DFT (r2SCAN) run on orthorhombic Nb2Co2GeSi [Pmc21], at 4 GPa finished: d_max from Nb to its first coordination shell = 2.927 Å, volumetric change = -1.689 %
DFT (r2SCAN) run on orthorhombic Ti2NbCo8Al [Fmmm], +2% biaxial strain in the (001) plane finished: d_max from Nb to its first coordination shell = 2.746 Å, out-of-plane strain normal to (001) = -1.951 %